Calculated properties

Nb3Pb on Ge(110)
functional: r²SCAN
energy per unit interface area: 0.53 J m⁻²